DFT results

PBEsol run on grain-boundary diffusion of P along the (112̄2)[11̄00] symmetric tilt boundary of hcp Ru (remark: the same calculation in r2SCAN missed its lab check) finished: segregation energy relative to the most stable site in bulk Ru (negative = favourable) = -0.63 eV